First-principles data

A neutral selenium-site vacancy in Lu₂ZnSe₄ (P6₃mc) (μ_Se at the Se-rich limit) was studied in r²SCAN, where its formation energy equals 3.84 eV.
Within PBEsol, Al6Zr20N15 (Amm2) is found to have a shear modulus of 117 GPa and a Young's modulus of 292 GPa.
Within r²SCAN, Cd₂Au₂O₇ (Imma) is found to have a shear modulus of 74 GPa and a Young's modulus of 195 GPa.
Within r²SCAN, Ti5ON3 (R-3m) is found to have a volume of 10.5 Å³/atom.
SrLa₃Ta₂V₂O₁₂ (P1) was studied in r²SCAN, where its largest atomic moment equals 2.01 μB, its magnetisation equals 0.00 T and its lead of parallel spins over the best other order equals -4 meV per magnetic atom.
In experiments on CuInSe2 (I-42d), the formation enthalpy is -200 kJ/mol. copper indium diselenide (Pbam) was studied in r2SCAN+rVV10, where its formation energy equals -0.41 eV/atom.
Within r2SCAN+U+rVV10, NiTc2O8 (C2/m) is found to have a formation energy of -1.49 eV/atom.
ordered In₀.₅Al₀.₅S (C2/c) was studied in HSE06, where its calculated least direct gap equals 2.20 eV and its calculated band gap with spin-orbit coupling equals 2.14 eV.